Simulation summary

ZrAsTe [Immm, No. 71]
functional: r²SCAN
plasma frequency: 1.16 eV
rms Fermi velocity: 3.17 ×10⁵ m/s
resistivity times mean free path: 126 ×10⁻¹⁶ Ω m²
lowest plasma frequency: 0.99 eV
highest plasma frequency: 1.44 eV
resistivity times mean free path along best axis: 89.2 ×10⁻¹⁶ Ω m²

BaPd4B [P6/mmm, No. 191]
functional: r²SCAN
states at the Fermi level per eV per atom of its element (Ba 5d): 0.19
states at the Fermi level per eV per atom of its element (Pd 4d): 0.16
states at the Fermi level per eV per atom of its element (B 2p): 0.30

Pd5Si [Cm, No. 8]
functional: r²SCAN
interband ε2 (3 eV): 11
interband ε2 (5 eV): 5.3

CuMg(SeO4)2 [P2_1/c, No. 14]
functional: r2SCAN+U
mean Bader charge (Cu): 1.34 e
mean Bader charge (Mg): 1.79 e
mean Bader charge (Se): 3.02 e
mean Bader charge (O): -1.15 e

CrNi3As4 [P2/m, No. 10]
functional: r²SCAN
magnetic moment: 0.00 μB per atom

AgMn2InSe4 [I-42m]
functional: r2SCAN+rVV10
gap slope with pressure: 38.5 meV/GPa
calculated gap slope with log volume: -2.09 eV
calculated least direct gap slope with log volume: -2.09 eV
log moment slope with log volume: 0.21
hydrostatic bulk modulus: 54.3 GPa

Mg4TiZn5 [P4/mmm]
functional: r²SCAN
wavelength (dip in reflectance): 420 nm
reflectance (dip in reflectance): 66 %

YMnNi4 [F-43m, No. 216]
functional: r²SCAN
formation energy: -0.32 eV per atom